DFT results

Compound, Space group, System, Theory, DOS within ~0.2 eV of EF [states/eV per atom]
ordered YPd₂Al₀.₅Ga₁.₅, No. 38, -, vdW-DF3-opt2, 0.687
WMoRu₃Ag₃, No. 38, in the WMoRu₃Ir₃ lattice, DFT-r2SCAN, 0.606